Computed values

1. gaseous SbCl3(NMe3), name: trichloro(trimethylamine)antimony: ωB97X-D3(BJ) Hirshfeld charge on the Sb atom 0.45 e, least positive Hirshfeld charge on one Cl atom -0.25 e, most positive Hirshfeld charge on one Cl atom -0.17 e, Hirshfeld charge on the trimethylamine ligand 0.16 e